First-principles data

PBEsol gives Zr3PtCu2Al3 (P-62m) a volume per atom of 16.6 Å3/atom.